Simulation summary

Vanadium on the titanium site (site 3 of 4) in HfZr3Ti4N8 (R3m) (dopant: V, 8.33%) was studied in PBEsol, where its density of states within about 0.4 eV of the Fermi level equals 0.383 states/eV per atom.
Within HSE06, a v_Ag^{0} center (next to 4 Ag and 6 Al) in YAg5Al7 (C2) (26 atoms per supercell) is found to have a density of states within about 0.4 eV of the Fermi level of 0.231 states/eV per atom.
rhombohedral LaCuO3 was studied in vdW-DF3-opt2, where its density of states within about 0.4 eV of the Fermi level equals 0.249 states/eV per atom.
Zr3Ir (Pm-3n) was studied in rSCAN, where its density of states within about 0.4 eV of the Fermi level equals 1.154 states/eV per atom.
Within r2SCAN, a C_N center (next to 6 Nb) in HfTa2Nb3N6 (P-6m2) (1 in every 24 substituted) is found to have a density of states within about 0.4 eV of the Fermi level of 0.243 states/eV per atom.
W3Si4 (I4/mmm) was studied in AM05, where its density of states within about 0.4 eV of the Fermi level equals 0.207 states/eV per atom.
A Ga_Al center (next to 4 Al and 8 Ti) in Ti3TaAl4 (P4/mmm) (1 in every 16 substituted) was studied in r2SCAN, where its density of states within about 0.4 eV of the Fermi level equals 0.705 states/eV per atom.
HfPd6Al (P4/mmm) was studied in BEEF-vdW, where its density of states within about 0.4 eV of the Fermi level equals 0.429 states/eV per atom.